Calculated properties

| crystal | system | functional | remark | shortest nonbonded distance from adsorbate H to surface Ni [Å] | largest change in C-H bond length on adsorption [Å] |
|---|---|---|---|---|---|
| CH4 on bare NiSi(010), Miller indices referred to the Pnma cell with b as the short axis | non-dissociative adsorption, θ = 0.89 nm⁻² | r²SCAN+rVV10 | the thin slab distorts; the surface is metastable, as it has a lower form | 2.31 | 0.009 |